Computed values

* dissociation of cyclo[CH2CH2CH2CH2CH]* into cyclo[CH2CH2CH2CHCH]* and H* on Sc/Si-terminated ScSi(010) (c < a < b setting): harmonic transition-state theory on r²SCAN+rVV10//rev-vdW-DF2 (remark: the same calculation in rev-vdW-DF2 missed its lab check on barriers; the program warned about an electronic state) log10(kf/s⁻¹) at 200 °C 6.0, log10(kf/s⁻¹) at 300 °C 7.3, log10(kf/s⁻¹) at 400 °C 8.2, log10 of the reverse reaction rate per site in s⁻¹ at unit coverages and 300 °C 9.1